Simulation summary

amorphous InGaZnO4, O atom (bonded to 1 In and 2 Ga; 2.49 Å from the defect) at interstitial H (charge -1; as H on metal; nearest metals Ga at 1.9 Å, In at 1.9 Å, Ga at 3.2 Å, Ga at 3.2 Å and Ga at 3.4 Å) | HSE06 on r2SCAN geometries (remark: such values missed their lab check; a learned potential made the glass; usually not the lowest form at this charge; includes a lasting rearrangement of the glass) | quadrupole coupling C_Q of ¹⁷O: 4.70 MHz